DFT results

At the r²SCAN level, MgMn₄Zr (F-43m, cubic) shows a frequency of the lowest Γ-point optical mode (negative values denote imaginary frequencies) of 125.0 1/cm.